orthorhombic FeGa10La2 (Fmmm), Si_Ga (site 2 of 4), 1-in-20 replacement
functional: GGA-PBEsol
remark: not the ground state
electronic density of states near the Fermi level (within about 0.4 eV): 0.444 states/eV per atom
DOS spin polarization near EF: -33.41 %
net magnetic moment of the simulation cell (spin only): 1.566 Bohr magnetons
largest local spin magnetic moment μ_spin: 0.904 Bohr magnetons

orthorhombic OTi6 (Cmmm), (100) slab, 8.8-Å-thick slab
functional: GGA-PBEsol
E_vac − EF: 4.2 eV

UB2O6, Zn substituting for B in a sheet, 1 in 6
functional: HSE06
remark: doubtful
ionisation energy: 8.9 eV

trigonal Nb2Ru (P-3m1), (10-10) slab, 11.7-Å-thick slab
functional: r2SCAN+SOC
remark: doubtful: it includes the strain energy of another functional's geometry
γ_surf: 2.7 J/m2

trigonal GeMgSb2 (P3m1), (11-20) slab, 4.4-Å-thick slab
functional: GGA-PBEsol
calculated Eg: 0.8 eV

trigonal As2CaNi2Y (P-3m1), La_Ca, 1-in-4 replacement
functional: r2SCAN+SOC
electronic density of states near the Fermi level (within about 0.4 eV): 0.472 states/eV per atom

orthorhombic Cd2MgSSe2 (Immm), (010) slab, 11.0-Å-thick slab
functional: r²SCAN
γ_surf: 0.3 J/m2

AlCu2, (10-10)-oriented film, ~11 Å slab cut parallel to {211} of the cubic parent structure, with Ag occupying the outermost Al sites
functional: GGA-PBEsol
mean nearest-neighbor separation: 2.450 Å
geometric thickness (center to center of the outermost atoms): 9.582 Å
nearest-neighbour distance from a substitution site to the rest of the slab: 2.518 Å

orthorhombic B4GaP4Sb (Imm2), neutral V_B (site 2 of 4), 50 atoms per supercell, pure elements as reference
functional: r2SCAN+SOC
remark: doubtful: it includes the strain energy of another functional's geometry
E_f: 0.9 eV

KMgSbBr6 (P312)
functional: GGA-PBEsol
C44: 5.66 GPa
highest Γ-point phonon frequency of the simulation cell: 247.6 cm-1
ν (Hill average): 0.319
longitudinal wave velocity of the polycrystalline aggregate: 2.384 km/s
transverse acoustic velocity vT in polycrystalline form: 1.229 km/s
θD from the mean sound velocity: 126.2 K

AgAlO2 (P63/mmc), Ru substituting for Al, 1 in 8
functional: HSE06
calculated widest gap in the density of states around EF: 1.865 eV
calculated HOMO-LUMO energy gap ΔEHL: 1.865 eV
net magnetic moment of the simulation cell (spin only): 1 Bohr magnetons
largest local spin magnetic moment μ_spin: 0.870 Bohr magnetons
experiment: undoped AgAlO2 (orthorhombic β, Pna21): band gap 2.95 eV

tetragonal Ba4ClSbTe2 (I4/mmm), (100) slab, 13.7-Å-thick slab
functional: r²SCAN
ionisation energy: 3.3 eV

monoclinic AgBaLaS3 (P21/m), (010) slab, 6.4-Å-thick slab
functional: BLYP
electron affinity χ: 2.3 eV

Mo2RhNi (I4/mmm), (100) surface, 5.6 Å film
functional: GGA-PBEsol
E_vac − EF: 4.5 eV

tetragonal Al4GaPt (I41/amd), (110) slab, 4.2-Å-thick slab
functional: TASK
E_vac − EF: 4.4 eV

willemite-II Si3N4 (I-43d), S substituting for N, 1 in 16
functional: r²SCAN
calculated widest gap in the density of states around EF: 3.544 eV
calculated HOMO-LUMO energy gap ΔEHL: 0.000 eV
experiment: undoped Si3N4 (amorphous): band gap 5.0 eV (stoichiometric)